DFT results

1. Ga₄CoSc₅ (P4/mmm): r2SCAN magnetic moment 0.1 μB/atom
2. MoYCa₂O₆ (P2₁/c): r2SCAN+U electron density-of-states effective mass 0.91 mₑ, conduction band effective density of states Nc at 300 K 2.2e+19 cm^-3, splitting between the lowest CB and the next like-spin CB 0.01 eV, separation between the spin-up and spin-down conduction band minima 0.55 eV, effective mass of a hole (m*h) 2.4 mₑ, density-of-states mass md* for holes 1.6 mₑ
3. RuWV (P4/nmm): r2SCAN DOS at EF with SOC 0.58 per eV per atom, cohesive energy including spin-orbit coupling 6.22 eV atom⁻¹
4. RhFeSrO₆ (P312): r2SCAN+U electron effective mass in the ab plane 8.5 mₑ